* ordered CsPbI2.25Br0.75 (No. 6): HSE12s calculated energy band gap 3.20 eV
* Hf2Zr2SnS10 (C2/m), sheet, 2 layers: DFT-LDA calculated energy band gap 0.76 eV
* Ag2Li3O4 (No. 12): GGA-PBEsol calculated energy band gap 0.00 eV
* NiIrScY (No. 216): HISS calculated energy band gap 0.00 eV
* ScAgAs2 (P4/nmm), (101) surface, 10.7 Å film: HSE calculated energy band gap 0.00 eV
* Sc5Sb4Se (Immm): SOGGA calculated energy band gap 0.00 eV
* ScYTe4 (No. 15): r²SCAN calculated energy band gap 0.00 eV
* Al2Ca3Si2(1 0 0) surface (No. 71), film 10.2 angstroms in thickness: HSE calculated energy band gap 0.00 eV
* In2Pd4Ca, (100)-oriented film, thickness ≈ 12 Å, indices referred to the ordered cell, Mg substituted for the outermost Ca: HSE calculated energy band gap 0.00 eV
* Li4NaNBr2(11-20) surface (No. 166), film 3.8 angstroms in thickness: DFT-LDA calculated energy band gap 1.08 eV
* CrGaSe3 (P21/m), sheet, 2 layers: DFT-LDA calculated energy band gap 0.64 eV
* LuCuAs2 (P4/nmm), (100) surface, 9.5 Å film: HSE calculated energy band gap 0.00 eV
* ordered Sb2S0.5Te2.5 (No. 8): HSEsol calculated energy band gap 0.36 eV
* IrF3 (iridium trifluoride) (No. 167), (11-20)-oriented surface, film 4.9 angstroms in thickness: HISS+SOC calculated energy band gap 3.34 eV
* ordered AlP0.5Sb0.5 (No. 31): vdW-DF-C09 calculated energy band gap 0.49 eV
* Tl2TeCl4I2 (No. 87): DFT-LDA calculated energy band gap 1.98 eV
* Ge (germanium) (No. 96): WC calculated energy band gap 0.40 eV
* ordered Cd0.8Hg0.2S0.8Te0.2 (No. 8): HSE calculated energy band gap 0.97 eV
* ordered In0.5Al0.5As0.25Sb0.75(0 1 0) surface (No. 1), film 11.0 angstroms in thickness: HSE12s calculated energy band gap 1.08 eV
* CsCaBr3 (cesium calcium bromide) (No. 63), (1 0 0)-oriented surface, film 6.4 angstroms in thickness: HSE calculated energy band gap 4.17 eV
* MgCuSb (P63mc): HSE calculated energy band gap 0.00 eV
* Al2Ca4N(1 1 0) surface (No. 141), film 8.5 angstroms in thickness: r²SCAN calculated energy band gap 0.00 eV
* U2N2Te(1 0 1) surface (No. 139), film 7.3 angstroms in thickness: DFT-LDA calculated energy band gap 0.00 eV
* ordered Zr0.5Ti0.5GeO4 (No. 82): DD-r2SCANH calculated energy band gap 4.92 eV
* AgCa5(1 1 0) surface (No. 123), film 10.6 angstroms in thickness: HSE calculated energy band gap 0.00 eV
* ordered NaIn0.5Ga0.5S2 (No. 82): PBEsol+D3 calculated energy band gap 2.25 eV
* AcAt3 (P63/m), (0001) surface, 12.3 Å film: HSE calculated energy band gap 3.13 eV
* InLa3Mg2 (No. 123): HISS calculated energy band gap 0.00 eV
* AgAuZr4(1 1 0) surface (No. 123), film 4.6 angstroms in thickness: HSE calculated energy band gap 0.00 eV
* CdRb2F2Cl2(1 0 0) surface (No. 139), film 9.1 angstroms in thickness: HSE calculated energy band gap 5.23 eV
* Sn2GaLa6(10-10) surface (No. 189), film 21.2 angstroms in thickness: HSE calculated energy band gap 0.00 eV
* Co2Fe3Mn(0 1 0) surface (No. 65), film 17.9 angstroms in thickness: HSE calculated energy band gap 0.00 eV